DFT results

Calculations on Ti(N(CH3)2)3Cp adsorbed on Al-terminated γ-TiAl(110) with optB88-vdW//rev-vdW-DF2 (remark: the same calculation in rev-vdW-DF2 missed its lab check) yield a formation energy relative to gas-phase Ti(N(CH3)2)3Cp of -1.19 eV and a formation energy (reference phases: Ti(s), CH4(g), NH3(g), H2(g)) of 7.86 eV. Calculations on CH2CC(O)CHCCC* on Ir(211) with rev-vdW-DF2 (remark: this method missed its lab check) yield a formation energy w.r.t. CH4(g) + H2O(g) + H2(g) of 7.94 eV. Calculations on H_i point defect near the interface of a-Al2O3 on a-InGaZn4O7 (4.5 Å into the amorphous Al2O3 from interface 1, bonded to 1 O at charge +1, bonded to 2 Al at charge -1, Fermi level at the VBM of amorphous InGaZn4O7, against H2 molecules) with DFT-HSE06 (remark: one site in one model; not checked against measurements) yield a defect formation energy in charge state +1 of -3.09 eV, a defect formation energy in charge state 0 of 2.50 eV and a defect formation energy in charge state -1 of 4.34 eV. With r2SCAN+rVV10//rev-vdW-DF2, we obtain for Co(tmeda)Cl adsorbed on Co/Si-terminated CoSi(100) (tmeda: tetramethylethylenediamine) (remark: the same calculation in rev-vdW-DF2 missed its lab check; the slab's lower magnetic state isn't used) an E_form (ref. Co(s), CH4(g), NH3(g), HCl(g), H2(g)) of 3.35 eV. Calculations on CH adsorbed on the Rh(111) surface precovered with 7.9 × 10^14 O atoms/cm² (1.01 nm² cell) with r2SCAN+rVV10//rev-vdW-DF2 (remark: the same calculation in rev-vdW-DF2 missed its lab check on clean surfaces; the layer rearranges into a higher form than its reference, and a lower one may exist; the search may have missed a lower arrangement of the layer; the slab's lower magnetic state isn't used) yield a ΔE_form (ref. CH4(g) and H2(g)) of 1.46 eV and an E_ads − E_ads(clean surface), positive if weaker of 0.87 eV. Calculations on Cl on O's site in amorphous InGaZnO4 (cooled at 270 K/ps) (mean over sites, Fermi level at the conduction band minimum, against ½Cl2 and ½O2) with HISS (remark: a learned potential made the glass; not checked against measurements) yield a formation energy in charge state +1 of 2.59 eV. Calculations on the Cu surface vacancy at the fcc Cu (331) surface (ideal cut) with DFT-r2SCAN (remark: not checked against measurements) yield a bulk-referenced formation energy of 0.30 eV. With optB88-vdW//rev-vdW-DF2, we obtain for CHCC adspecies on the Si termination of tetragonal MoSi2(112) (remark: the same calculation in rev-vdW-DF2 missed its lab check) a ΔE_form (ref. CH4(g) and H2(g)) of 3.99 eV. Calculations on near-interface oxygen vacancy in a-SiO2/a-InGaZnO4 (5.6 Å into the amorphous SiO2 from interface 1, at a site bonded to 2 Si, Fermi level at the VBM of amorphous InGaZnO4, against O2 molecules) with DFT-HSE06 (remark: one site in one model; not checked against measurements) yield a defect formation energy in charge state 0 of 5.49 eV. With HISS, we obtain for interstitial H near the Si3N4/Al0.25Ga0.75N interfaces on both polar faces (1.7 Å into the amorphous Si3N4 from interface 1, the metal face, (0001), of Al0.25Ga0.75N against Si3N4, bonded to 1 N at charge +1, bonded to 1 Ga at charge -1, Fermi level at the VBM of Al0.25Ga0.75N, against H2 molecules) (remark: one site in one model; the H stays a proton, with its electrons on the stack's own atoms; not checked against measurements) a defect formation energy in charge state 0 of 0.72 eV. Calculations on a-Ga-Zn-O (Ga:Zn = 2:1) containing an H_i defect (mean over 10 sites with 1 Ga + 1 Zn around the hydroxyl's O, Fermi level at the conduction band minimum, against ½H2) with DFT-HSE06 (remark: a learned potential made the glass; not checked against measurements) yield a formation energy in charge state +1 of -0.13 eV. Calculations on CH3CHC(CH)CHCHCH on the Si-terminated (111) surface of CoSi2 with optB88-vdW//rev-vdW-DF2 (remark: the same calculation in rev-vdW-DF2 missed its lab check) yield a ΔE_form (ref. CH4(g) and H2(g)) of 6.80 eV.